Crystal  Symmetry  Theory  Compression modulus [GPa]
ilmenite-type PbCaO3  R-3  r²SCAN+rVV10  121
orthorhombic Fe2RbS3  Cmcm  r²SCAN+rVV10  24
Li2HgO2  R-3m  r2SCAN  64
rhombohedral MnSrF6  R-3  r²SCAN+U  17